Calculated properties

According to DFT-PBEsol, CaAl2Te2Se2 in Pnc2 (on the lattice of SrAl2Te2Se2) has a lowest zone-center optical phonon frequency (negative if imaginary) of 30.61 cm⁻¹, a mean electronic dielectric constant ε∞ of 7.009 and an isotropically averaged refractive index n(λ → ∞) of 2.647.

According to M06-SX, Ga3InPSb2As in Pmm2 (uniaxially strained by -3% along [001]) has a theoretical smallest direct gap of 0.659 eV.

At the DFT-r2SCAN level, δ-SnAu (uniaxially strained by +1% along [1-100]) shows a lowest zone-center optical phonon frequency (negative if imaginary) of 47.95 cm⁻¹.

According to r2SCAN+rVV10, lead orthogermanate in P1 has a theoretical density of 8.118 g/cm³, a nearest-neighbor distance averaged over all atoms of 1.985 angstrom, a cell length a of 4.927 angstrom, a length of lattice vector b of 5.608 angstrom, a lattice parameter c of 8.215 angstrom and a mean first-shell distance ⟨R⟩ for the Ge site of 1.898 angstrom.

According to GAM, Mg2HgCd2S5 in R3m has a mean atomic volume of 25.6 Å3/atom.

According to DFT-PBEsol, Pt2KAs2 in I4/mmm has a DOS near EF (about ±0.2 eV) of 0.488 states/eV per atom, a direction-averaged Drude plasma frequency of 5.020 eV, an ωp (basal plane) of 6.027 eV, a Drude plasma frequency for light polarized along c of 1.713 eV, a directionally averaged resistivity–mean free path product of 13.23 10⁻¹⁶ Ω m² and an ab-plane ρ × λ of 9.192 10⁻¹⁶ Ω m².

According to DFT-HSE06, CrHfAs2 in P-3m1 (+1% biaxial strain in the (0001) plane) has a DOS near EF (about ±0.4 eV) of 0.346 states/eV per atom, a maximum atom-resolved spin moment of 3.414 Bohr magnetons, a strain energy of 2.190 meV/atom and an average in-plane stress (tensile positive) of 1.857 GPa.

At the AM05 level, HgLaSi in I4_1md (remark: doubtful: it includes the strain energy of another functional's geometry) shows an enthalpy of formation of -0.58 eV/atom.

At the DFT-r2SCAN level, Ag2LaLiP2 in P-3m1 shows a theoretical smallest direct gap of 1.149 eV.

According to DFT-r2SCAN, Au3Co2NiO6 in C2/m (remark: not the ground state) has a theoretical density of 10.76 g/cm³, a nearest-neighbor distance averaged over all atoms of 1.955 angstrom, a cell length a of 5.057 angstrom, a length of lattice vector b of 8.747 angstrom, a lattice parameter c of 6.255 angstrom and a conventional-cell β of 105.6 °.

According to DFT (LDA), silicon dioxide in I-42d (uniaxially strained by +2% along [110]) has a mean electronic dielectric constant ε∞ of 2.213 and an isotropically averaged refractive index n(λ → ∞) of 1.488. Measurements on unstrained SiO2 (amorphous) find an electronic permittivity of 2.15 (high-frequency dielectric constant). Measurements on unstrained SiO2 (quartz, P3121) find a refractive index of 1.553 (at 589.3 nm, 293 K).

According to HSE03, Cu2PdSc2 in I4/mmm has a theoretical bandgap energy of 0.00 eV.